DFT results

Task: estimate the DFT (PBEsol) result for MgNbCu4 [F-43m] (same cell size and shape as MgZrCu4).
Answer: electron-phonon mass enhancement parameter λ 0.462 and electron mean free path λ (300 K) 3.111 nm

Q: What does DFT (PBEsol) give for rhenium triboride [R-3m]?
A: The electronic DOS in a window of about ±0.2 eV centered on the Fermi energy is 0.329 states/eV per atom.